Calculated properties

Formula  Case  Theory  Remark  Minimum Mo-Si distance from the solute [Å]  Minimum Mo-Co distance from the solute [Å]  Bader charge of the Mo solute [e]  Magnetic moment of the Mo solute (Hirshfeld) [μ_B]  Voronoi polyhedral volume of the Mo solute atom [Å^3]
Mo substituting for Co at the Σ5 (310)[001] symmetric tilt grain boundary in fluorite CoSi2  most stable site, one solute atom per 0.89 nm²  r²SCAN  a lower, rearranged form isn't counted  2.47  2.78  0.36  0.00  13.4